Q: What does r2SCAN give for Ti3NbMn2 (space group P4/mmm)?
A: The unscreened plasma frequency is 4.87 eV, the root-mean-square Fermi velocity is 3.87 ×10⁵ m/s, the product of resistivity and mean free path is 8.62 ×10⁻¹⁶ Ω m², the minimum plasma frequency is 3.17 eV, the ωp,max is 5.52 eV and the figure of merit ρλ along the optimal transport axis is 6.73 ×10⁻¹⁶ Ω m².

Task: estimate the r2SCAN result for Rh5 Si1 Ti1 (space group P4/mmm, #123).
Answer: unscreened plasma frequency 4.81 eV, root-mean-square Fermi velocity 4.32 ×10⁵ m/s, product of resistivity and mean free path 9.97 ×10⁻¹⁶ Ω m², minimum plasma frequency 4.56 eV, ωp,max 4.94 eV and figure of merit ρλ along the optimal transport axis 9.64 ×10⁻¹⁶ Ω m²

Q: What does r2SCAN give for Ta4Rh5Ir (space group P-1)?
A: The unscreened plasma frequency is 3.29 eV, the root-mean-square Fermi velocity is 3.02 ×10⁵ m/s, the product of resistivity and mean free path is 15.6 ×10⁻¹⁶ Ω m², the minimum plasma frequency is 2.94 eV, the ωp,max is 3.72 eV and the figure of merit ρλ along the optimal transport axis is 12.6 ×10⁻¹⁶ Ω m².

Task: estimate the r2SCAN result for Ca6 H1 N6 Tc2 (space group R-3, #148).
Answer: unscreened plasma frequency 1.44 eV, root-mean-square Fermi velocity 1.68 ×10⁵ m/s, product of resistivity and mean free path 41.8 ×10⁻¹⁶ Ω m², minimum plasma frequency 1.17 eV, ωp,max 1.87 eV and figure of merit ρλ along the optimal transport axis 26.1 ×10⁻¹⁶ Ω m²

Q: What does r2SCAN give for Nb6MoRh (space group Pm-3)?
A: The unscreened plasma frequency is 3.93 eV, the root-mean-square Fermi velocity is 3.61 ×10⁵ m/s and the product of resistivity and mean free path is 12.3 ×10⁻¹⁶ Ω m².

Q: What does r2SCAN give for Ge1 Mn1 V1 (space group Pnma, #62)?
A: The unscreened plasma frequency is 1.61 eV, the root-mean-square Fermi velocity is 2.15 ×10⁵ m/s, the product of resistivity and mean free path is 42.7 ×10⁻¹⁶ Ω m², the minimum plasma frequency is 1.49 eV, the ωp,max is 1.68 eV and the figure of merit ρλ along the optimal transport axis is 39.9 ×10⁻¹⁶ Ω m².

Q: What does r²SCAN+rVV10 give for Ba2 Bi4 Ce1 Mg2 (space group C2/m, #12)?
A: The unscreened plasma frequency is 2.13 eV, the root-mean-square Fermi velocity is 6.64 ×10⁵ m/s, the product of resistivity and mean free path is 76.8 ×10⁻¹⁶ Ω m², the minimum plasma frequency is 0.21 eV, the ωp,max is 3.67 eV and the figure of merit ρλ along the optimal transport axis is 26.0 ×10⁻¹⁶ Ω m².

Task: estimate the r2SCAN result for Pt1 Sc1 Y1 Zn1 (space group F-43m, #216).
Answer: unscreened plasma frequency 4.30 eV, root-mean-square Fermi velocity 5.43 ×10⁵ m/s and product of resistivity and mean free path 14.8 ×10⁻¹⁶ Ω m²

Task: estimate the r2SCAN result for Sc3Ru2Si3 (space group Cmcm).
Answer: unscreened plasma frequency 2.24 eV, root-mean-square Fermi velocity 2.97 ×10⁵ m/s, product of resistivity and mean free path 31.3 ×10⁻¹⁶ Ω m², minimum plasma frequency 1.56 eV, ωp,max 2.95 eV and figure of merit ρλ along the optimal transport axis 19.1 ×10⁻¹⁶ Ω m²

Q: What does r2SCAN give for Ag5 Au5 Pt2 (space group C2/m, #12)?
A: The unscreened plasma frequency is 5.78 eV, the root-mean-square Fermi velocity is 9.66 ×10⁵ m/s, the product of resistivity and mean free path is 14.9 ×10⁻¹⁶ Ω m², the minimum plasma frequency is 5.07 eV, the ωp,max is 6.54 eV and the figure of merit ρλ along the optimal transport axis is 12.4 ×10⁻¹⁶ Ω m².

Q: What does r2SCAN give for Mo1 Nb3 Ta4 (space group P4/mmm, #123)?
A: The unscreened plasma frequency is 7.48 eV, the root-mean-square Fermi velocity is 5.65 ×10⁵ m/s, the product of resistivity and mean free path is 5.33 ×10⁻¹⁶ Ω m², the minimum plasma frequency is 6.47 eV, the ωp,max is 7.94 eV and the figure of merit ρλ along the optimal transport axis is 4.65 ×10⁻¹⁶ Ω m².

Q: What does r2SCAN give for Ba2 Ge4 In1 Mg3 (space group P-4m2, #115)?
A: The unscreened plasma frequency is 4.38 eV, the root-mean-square Fermi velocity is 11.2 ×10⁵ m/s, the product of resistivity and mean free path is 31.4 ×10⁻¹⁶ Ω m², the minimum plasma frequency is 0.86 eV, the ωp,max is 5.33 eV and the figure of merit ρλ along the optimal transport axis is 21.6 ×10⁻¹⁶ Ω m².